Computed values

Task: estimate the r2SCAN+rVV10 result for the phosphorus interstitial in Mg3CdTe4 (magnesium cadmium telluride) in No. 215 (ordered alloy) (remark: the guest may have taken a host atom's site).
Answer: closest phosphorus–tellurium distance, charge state +3 2.61 Å